PuOs2Ge2 [I4/mmm] by DFT (PBEsol) → net magnetic moment 1.01 μB/atom